Computed values

HfO2(001) (monoclinic, hydroxylated, 7.6 bridging OH/nm²), band of the bend of OH bonded to two Hf (the highest in wavenumber of 3 such; 4 modes per cell), cell area 1.1 nm²; rev-vdW-DF2 (remark: not checked against measurements); per-cell infrared absorption intensity for light polarized normal to the surface: 3.1 km/mol
GaAs (gallium monoarsenide), S_As-Ga_As, charge +1, spin 1, about Cs symmetry, nucleus: Ga with 4 Ga at 2.39 to 2.52 Å, part of the defect and with the most spin; HSE (remark: the ground state is unsure; the isotropic part lacks core polarization); ⁶⁹Ga principal hyperfine coupling constant (smallest in magnitude): -47.3 MHz; middle principal value of A(⁶⁹Ga) by magnitude: -50.7 MHz; largest-magnitude principal value of the ⁶⁹Ga hyperfine tensor: -170 MHz